Computed values

cubic IrRh7 in Fm-3m by HSE06 => frequency of the lowest Γ-point optical mode (negative values denote imaginary frequencies) 126.6 cm⁻¹
hexagonal BCTi in P63/mmc by PBEsol => elastic stiffness constant C33 323.9 GPa, elastic stiffness constant C44 171.9 GPa, direction-averaged Drude plasma frequency 6.976 eV, intraband plasma energy for polarisation parallel to the basal plane 6.779 eV, c-axis Drude plasma frequency 7.354 eV, product of resistivity and electron mean free path, averaged over directions 5.779 10⁻¹⁶ Ω m²
tetragonal BeMnO4Zn2 in I-42m, -0.8% axial strain in the [110] direction by r2SCAN => average volume per atom 11 A^3/atom
hexagonal niobium diboride by PBEsol => average volume per atom 9 A^3/atom
MgZn5S6 in P3m1 by optB86b-vdW => theoretical E_gap 2.1 eV
monoclinic BaCu4O6Sr in C2/m by LDA => average volume per atom 14 A^3/atom
orthorhombic CuRh2V in Ama2 by r2SCAN => formation energy -0.3 eV atom⁻¹
rhombohedral Al2CaPt in R3m, at the lattice parameters of BaPtAl2 by HSEsol => density of states within about 0.2 eV of the Fermi energy 0.398 states/eV per atom, avg. Fermi velocity v_F 7.591 10⁵ m/s
tetragonal PtRhW in P4/nmm by HISS => average volume per atom 15 A^3/atom
rhombohedral BiInS2 in R3m by LMBJ => harmonic mean of the directional hole effective masses 0.236 m0
orthorhombic CGe3Si3Sn in Pmm2 by r2SCAN => lattice parameter a 3.839 Å, b-axis lattice constant 7.580 Å, lattice parameter c 5.421 Å, density 4.557 g/cm3, average nearest-neighbor distance ⟨d_NN⟩ 2.179 Å
tetragonal IrMo2Ni in I4/mmm by PBEsol => elastic Debye temperature θ_D 435.0 K